[PET-OMAD-S (machine-learned potential)] LiRhSe2 (P-3m1): lowest optical phonon at the zone centre (negative if imaginary) = 177.9 cm⁻¹
[GGA-PBEsol] LiZrPdIn (P4/nmm): lowest optical phonon at the zone centre (negative if imaginary) = 45.86 cm⁻¹
[PET-OMat-S (machine-learned potential)] Lu2Pt5Si2 (P4/mmm): lowest optical phonon at the zone centre (negative if imaginary) = 66.39 cm⁻¹
[PET-MAD-S 1.6 (machine-learned potential)] tungsten diarsenide (Pa-3): lowest optical phonon at the zone centre (negative if imaginary) = -124.4 cm⁻¹
[PET-OMat-S (machine-learned potential)] W7Ge (I4/mmm): lowest optical phonon at the zone centre (negative if imaginary) = 90.89 cm⁻¹
[HSE] Mg2AgAlSe4 (I-42m): lowest optical phonon at the zone centre (negative if imaginary) = 49.62 cm⁻¹
[EAM (force field)] Mo3Ag4Cu (P2/m) (remark: doubtful: it relaxed to a cell whose proportions differ from the given one's by over 8%): lowest optical phonon at the zone centre (negative if imaginary) = 46.88 cm⁻¹
[PET-OMAD-S+D3(BJ) (machine-learned potential)] C6H7NO3 (P21/m), at 6 GPa: lowest optical phonon at the zone centre (negative if imaginary) = -95.73 cm⁻¹
[MACE-MPA-0 (machine-learned potential)] TiW2NbCo8 (P3m1): lowest optical phonon at the zone centre (negative if imaginary) = 66.91 cm⁻¹
[PET-OMat-S (machine-learned potential)] Ge3Si3C4 (Imm2): lowest optical phonon at the zone centre (negative if imaginary) = 111.4 cm⁻¹
[SevenNet-l3i5 (machine-learned potential)] Pb4N2HBr (R-3m): lowest optical phonon at the zone centre (negative if imaginary) = -139.8 cm⁻¹
[MACE-MPA-0 (machine-learned potential)] Sm2Au2In (Cmmm): lowest optical phonon at the zone centre (negative if imaginary) = 51.13 cm⁻¹